Simulation summary

[DFT (r2SCAN)] CaO6SrTi2 in I-42m, (100) surface plane, 10.8-Å-thick slab: electron affinity = 3.54 eV
[DFT (LDA)] MgO2Sn in Pmm2, 2D sheet, 1L nanosheet (remark: doubtful): electron affinity = 2.48 eV
[DFT (r2SCAN)] FrNa2S4Sb in I-42m, (100) surface plane, 7.3-Å-thick slab: electron affinity = 3.30 eV
[SCAN] BeCdSe2 in I-42d, (110) surface plane, 6.0-Å-thick slab: electron affinity = 3.61 eV
[hybrid DFT (HSE06)] AlIn2P3 in Cm, (010) surface plane, 18.3-Å-thick slab: electron affinity = 3.98 eV
[hybrid DFT (HSE06)] GeSi3 in Pmmn, (001) surface plane, H-capped slab of thickness 5.5 Å: electron affinity = 3.02 eV
[r2SCAN+D4] AlO3Si in P-31m, (10-10) surface plane, 16.4-Å-thick slab: electron affinity = 1.69 eV
[hybrid DFT (HSE06)] Ba4BiI5 in Immm, (100) surface, 5.2 Å film: electron affinity = 2.00 eV